| formula | case | functional | Bader charge of the reacting Mo atom at the transition state [e] | Bader charge of the reacting Ti atom at the transition state [e] | Bader charge of the reacting N atom at the transition state [e] |
|---|---|---|---|---|---|
| bare Mo(110) | reaction Ti(NMe2)4 → Ti(NMe2)3* + NMe2* (Ti(NMe2)4 = tetrakis(dimethylamido)titanium), 1.12 nm² cell | r2SCAN+rVV10 | 0.02 | 1.73 | -1.20 |